Formula & Symmetry & Case & Theory & Remark & Work function φ [eV] \\
\hline
SnSTe & P3m1 & isolated sheet, layer count 1 & rev-vdW-DF2 & doubtful & 5.0 \\